Q: What does DFT-r2SCAN give for La on Hf's site next to La on Hf's site in HfO2 [Pca21] (in its lowest form at each charge) (remark: not checked against measurements)?
A: The V_rel (q = 0) is 27.1 Å³, the formation energy sensitivity to equibiaxial tensile strain in the (001) plane for the defect with charge 0, ∂E_form/∂ε is -497 meV/% and the formation energy change per unit tensile strain under [100] uniaxial stress, defect charge 0 is -142 meV/%.

Q: What does HSEsol give for the Sn-Zn pair (Sn_Ga–Zn_Ga) in beta-gallium(III) oxide [C2/m] (energetically preferred configuration in each charge state) (remark: not checked against measurements)?
A: The V_rel (q = 0) is 9.4 Å³, the formation energy sensitivity to equibiaxial tensile strain in the (001) plane for the defect with charge 0, ∂E_form/∂ε is -156 meV/% and the formation energy change per unit tensile strain under [100] uniaxial stress, defect charge 0 is -32 meV/%.

Task: estimate the DFT-r2SCAN result for the Mg-Si pair (Mg_Si–Si_C) in 4H-silicon carbide [P63mc] (energetically preferred configuration in each charge state) (remark: not checked against measurements).
Answer: relaxation volume (charge state -1, electron reservoir at the VBM) 20.3 Å³, trace of the relaxation volume tensor for q = -1, EF at the CBM 19.9 Å³, dE_f/dε_∥ ((001) biaxial strain, tension positive, charge state -1, EF = E_VBM) -667 meV/% and strain derivative of the defect formation energy under uniaxial tension along [100], charge state -1, Fermi level at the VBM -267 meV/%